DFT results

GGA-PBEsol predicts that the (100) surface plane of FeB-type hafnium monosilicide (13.6 Å thick layer) has a workfunction of 2.82 eV.